First-principles data

AuPt3 [P-6m2] was studied in r²SCAN+rVV10, where its density of states within about 0.2 eV of the Fermi energy equals 1.240 states/eV per atom and its mean Fermi speed equals 3.832 10⁵ m/s. Co4FeTi3 [Im-3m] was studied in DFT-LDA, where its density of states within about 0.2 eV of the Fermi energy equals 1.380 states/eV per atom, its degree of spin polarisation around EF equals -56.74 % and its largest local magnetic moment (spin contribution) equals 2.213 μB.